Calculated properties

When the gas-phase DEA reaction SbFCl2 + e⁻ → SbFCl + Cl⁻ is calculated with ωB97M-V//ωB97X-D3(BJ) (remark: not checked against measurements), the 0 K thermochemical limit for the reaction is -0.12 eV.

When the gas-phase dissociative ionization e⁻ + MoCl4(OiPr) → MoCl3(OiPr)⁺ + Cl + 2 e⁻ is calculated with B2GP-PLYP-D3(BJ)//ωB97X-D3(BJ) (remark: not checked against measurements), the 0 K thermochemical limit for the reaction is 10.19 eV.

We ran CCSD(T)//ωB97X-D3(BJ) on the gas-phase dissociative electron attachment e⁻ + InH3(NCMe) → InH2(NCMe)⁻ (as loosely held pieces) + H (NCMe: acetonitrile) (remark: not checked against measurements) and found that its 0 K thermochemical limit for the reaction is 1.68 eV.

We ran r²SCAN-D4//ωB97X-D3(BJ) on the gas-phase dissociative electron attachment e⁻ + TeH(NHMe) → TeH + NHMe⁻ (remark: not checked against measurements) and found that its 0 K thermochemical limit for the reaction is 1.44 eV.

We ran CCSD(T)//ωB97X-D3(BJ) on the gas-phase dissociative electron attachment e⁻ + Pd(OH) → Pd⁻ + OH (remark: not checked against measurements) and found that its 0 K thermochemical limit for the reaction is 1.79 eV.

We ran CCSD(T)//ωB97X-D3(BJ) on the dissociative attachment process e + SiH2(NCO) → H + SiH(NCO)⁻ in the gas phase (remark: not checked against measurements) and found that its 0 K thermochemical limit for the reaction is 1.29 eV.

We ran ωB97M-V//ωB97X-D3(BJ) on dissociative electron attachment to gas-phase IrI(CO) producing IrI⁻ and CO (remark: not checked against measurements; a ground state's spin is unsure) and found that its 0 K thermochemical limit for the reaction is 0.38 eV.

When the gas-phase electron-impact dissociative ionization Pt(CO)2(PF3) + e⁻ → PF3⁺ + Pt(CO)2 + 2e⁻ is calculated with B2GP-PLYP-D3(BJ)//ωB97X-D3(BJ) (remark: not checked against measurements), the 0 K thermochemical limit for the reaction is 12.34 eV.

We ran CCSD(T)//ωB97X-D3(BJ) on the gas-phase dissociative ionization e⁻ + SnH2(vinyl) → SnH(vinyl) + H⁺ + 2 e⁻ (remark: not checked against measurements) and found that its 0 K thermochemical limit for the reaction is 15.51 eV.

When the gas-phase electron-impact dissociative ionization CF3CHF + e⁻ → F⁺ + CF3CH + 2e⁻ (parent molecule: 1,2,2,2-tetrafluoroethyl radical) is calculated with B2GP-PLYP-D3(BJ)//ωB97X-D3(BJ) (remark: not checked against measurements), the 0 K thermochemical limit for the reaction is 22.49 eV.

We ran r²SCAN-D4//ωB97X-D3(BJ) on the gas-phase dissociative electron attachment e⁻ + RuMe4 → RuMe3⁻ + CH3 (remark: not checked against measurements) and found that its 0 K thermochemical limit for the reaction is 1.80 eV.

We ran r²SCAN-D4//ωB97X-D3(BJ) on the gas-phase dissociative electron attachment e⁻ + SbH2(SMe) → SbH(SMe)⁻ + H (remark: not checked against measurements) and found that its 0 K thermochemical limit for the reaction is 1.15 eV.

We ran ωB97M-V//ωB97X-D3(BJ) on the gas-phase dissociative electron attachment e⁻ + Ni(CO)2(CNMe) → Ni(CO)2 + CNMe⁻ (as loosely held pieces) (CNMe: methyl isocyanide) (remark: not checked against measurements) and found that its 0 K thermochemical limit for the reaction is 1.66 eV.

We ran CCSD(T)//ωB97X-D3(BJ) on Br⁻ formation from gaseous AsHBr by electron-induced ion-pair dissociation, leaving AsH⁺ (remark: not checked against measurements) and found that its 0 K thermochemical limit for the reaction is 8.78 eV.

When the gas-phase electron-impact dissociative ionization e + TaH3 → TaH2⁺ + H + 2e is calculated with B2GP-PLYP-D3(BJ)//ωB97X-D3(BJ) (remark: not checked against measurements), the 0 K thermochemical limit for the reaction is 10.45 eV.

We ran PBE0-D3(BJ)//ωB97X-D3(BJ) on the gas-phase DEA reaction Hf(GeH3)Cl3 + e⁻ → Hf(GeH3)Cl2 + Cl⁻ (remark: not checked against measurements) and found that its 0 K thermochemical limit for the reaction is 1.86 eV.

When the gas-phase dissociative ionization e⁻ + TaF4(OtBu) → TaF4 + OtBu⁺ (rearranged) + 2 e⁻ is calculated with ωB97M-V//ωB97X-D3(BJ) (remark: not checked against measurements), the 0 K thermochemical limit for the reaction is 10.60 eV.

We ran CCSD(T)//ωB97X-D3(BJ) on O⁻ formation from gaseous WO2(OH)2 by electron-induced ion-pair dissociation, leaving WO(OH)2⁺ (remark: not checked against measurements) and found that its 0 K thermochemical limit for the reaction is 13.51 eV.

When the gas-phase dissociative ionization e⁻ + WCl5(SMe2) → WCl5 + Me2S⁺ + 2 e⁻ is calculated with PBE0-D3(BJ)//ωB97X-D3(BJ) (remark: not checked against measurements), the 0 K thermochemical limit for the reaction is 9.47 eV.

When the gas-phase dissociative electron attachment e⁻ + Ni(acac) → Ni + acac⁻ (acac: acetylacetonato) is calculated with B2GP-PLYP-D3(BJ)//ωB97X-D3(BJ) (remark: not checked against measurements), the 0 K thermochemical limit for the reaction is 1.36 eV.

We ran r²SCAN-D4//ωB97X-D3(BJ) on dissociative electron ionisation of isolated CF3CHFCF3 to CF3CHCF3⁺ + F + 2e⁻ (cation rearranged) (parent molecule: 1,1,1,2,3,3,3-heptafluoropropane) and found that its 0 K thermochemical limit for the reaction is 13.85 eV.

When H⁻ formation from gaseous PH2(NH2) by electron-induced ion-pair dissociation, leaving PH(NH2)⁺ is calculated with B2GP-PLYP-D3(BJ)//ωB97X-D3(BJ) (remark: not checked against measurements), the 0 K thermochemical limit for the reaction is 9.93 eV.

We ran PBE0-D3(BJ)//ωB97X-D3(BJ) on dissociative electron attachment to gas-phase FeH(CO)4 producing FeH(CO)3⁻ and CO (remark: not checked against measurements; the double hybrid and the other functionals disagree; a ground state's spin is unsure) and found that its 0 K thermochemical limit for the reaction is -0.32 eV.

We ran r²SCAN-D4//ωB97X-D3(BJ) on the gas-phase ion-pair formation e⁻ + Si(allyl)(OMe)3 → Si(allyl)(OMe)2⁺ (rearranged) + OCH3⁻ + e⁻ (remark: not checked against measurements) and found that its 0 K thermochemical limit for the reaction is 9.51 eV.